Calculated properties

compound  space group  case  functional  result
YCrIrO<sub>6</sub>  P-31c, No. 163  -  r²SCAN+U and HSE06  ν of the strongest IR band 570 1/cm; integrated IR intensity (strongest peak) 3141 km/mol; total intensity of the IR-active modes 10169 km/mol; highest polar LO phonon frequency 715 1/cm
LaY3O6  C2  -  r²SCAN  ΔH<sub>f</sub> -3.8 eV/atom
BaIn<sub>2</sub>Te<sub>2</sub>Se<sub>2</sub>  Cccm, No. 66  at a temperature of 600 K  r²SCAN+rVV10  median mean free path Λ of thermal energy carriers 12 nm; v<sub>median</sub> of heat-carrying phonons 1.5 km/s; median lifetime of heat-carrying phonons 8.1 ps
ZrPtGe  F-43m, No. 216  -  r²SCAN  largest linear electro-optic coefficient 1.24 pm/V; (n³r)_max 77.9 pm/V; maximum n³r/ε with ε along the applied field 4.00 pm/V; refractive index (RI) 3.98